IrAl [Pm-3m], Mg migration by the vacancy mechanism, on Al's site, paired with a vacancy of Al | r²SCAN (remark: this method missed its lab check; the ideal crystal is unstable in this method) | diffusion activation energy at constant vacancy concentration 2.92 eV